Calculated properties

## wurtzite GaN in P63mc, Fe on Ga's site next to Mg on Ga's site, charge 0, spin 2, about Cs symmetry, nucleus: Fe with 4 N at 1.85 to 1.93 Å, part of the defect and with the most spin
DD-PBE0 on HSE06 geometries results
remark: transition-metal guests' couplings missed their lab check; the orbital term is left out, and may be large
isotropic ⁵⁷Fe hyperfine coupling a: -13.8 MHz
axial ⁵⁷Fe hyperfine coupling b (A∥ = a + 2b): -1.58 MHz